Calculated properties

interstitial H near the interface of SiO2 on the polar faces of 4H-SiC (model 3), 2.3 Å into the 4H-SiC from interface 2, the C face, (000-1), of 4H-SiC against SiO2, bonded to 1 C at charge +1, bonded to 3 Si at charge -1 by HSE06 (remark: one site in one model; a metastable level; its depth differs with its charge; this method missed its lab check; includes rebonding) -> E_vert(-1 → 0) − E_V in 4H-SiC 0.66 eV, E_relax after vertical transition (-1 → 0) 0.81 eV, ΔQ (0/-1) 6.9 amu^½ Å